[GGA-PBEsol] A15 Mo3Al (Pm-3n), Co substituting for Mo, 4.17% Co: average DOS within approximately ±0.4 eV of the Fermi level = 0.536 states/eV per atom